We ran r2SCAN+rVV10 on an N atom (in C6H18N3Sn; bonded to 2 C and Sn, and to Hf of the surface; one of 2 alike) of the adsorbed product of the step O-H* + Sn(NMe2)4 → O-Sn(NMe2)3* + HNMe2 on hydroxylated monoclinic HfO2(-111), with 2.3 terminal OH and 2.3 bridging OH per nm² (coverage 0.76 per nm²) (remark: the product may have lower forms) and found that its shortest bond length N-C is 1.47 Å, its longest bond length N-C is 1.49 Å, its bond length N-Sn is 2.13 Å, its bond length N-Hf (to the surface) is 2.45 Å and its height above the adsorbate-free surface's top heavy atom is 0.7 Å.
When the second transition state in the aqueous oxidation of the Si-C bond of Si(OH)2F-CH2SiH3 (a cluster model of SiC or SiCO) by H2O2 (3 further explicit waters, etchant at 1 mol/L, multistep oxidation; at this point: C-O forms, Si-C breaks, O-O breaks and H transfer) is calculated with ωB97M-V/SMD//B3LYP-D4 (remark: probably too high, as this functional overestimates saddles with a long O-O bond), the Si-C Wiberg bond order (bond to the leaving group) is 0.52, the intrinsic atomic orbital charge on the central Si is 1.89 e and the intrinsic atomic orbital charge on the leaving C is -1.00 e.
When the gas-phase protolysis AlH(CH3CH(CH3)O)(CH3) + H2 → AlH2(CH3CH(CH3)O) + CH4 is calculated with transition-state theory with Eckart tunneling on r2SCAN-D4//ωB97X-D3(BJ) (remark: the same calculation in ωB97M-V missed its lab check on rates), the log10 of the rate constant in cm³ molecule⁻¹ s⁻¹ (100 °C, high-pressure limit) is -27.2, the log10 of the rate constant in cm³ molecule⁻¹ s⁻¹ (200 °C, high-pressure limit) is -24.0, the log10 of the rate constant in cm³ molecule⁻¹ s⁻¹ (300 °C, high-pressure limit) is -21.9 and the log10 of the rate constant in cm³ molecule⁻¹ s⁻¹ (400 °C, high-pressure limit) is -20.4.
When a shorted capacitor of polar (Pca21) Hf0.5Zr0.5O2 (111) between Rh(111) electrodes (6 cation planes thick, ordered alloy, fcc Rh strained to fit the film, abrupt single-domain model, polarization counted from cubic fluorite, with 1/2 H added for each outermost cation at its top interface, polarized toward the top interface) is calculated with r2SCAN+rVV10 (remark: the same calculation in HSE06 missed its lab check), the electron barrier (interface that the polarization points away from) is 2.07 eV, the electron barrier (interface that the polarization points toward) is 2.17 eV, the hole barrier (interface that the polarization points away from) is 2.53 eV and the hole barrier (interface that the polarization points toward) is 2.43 eV.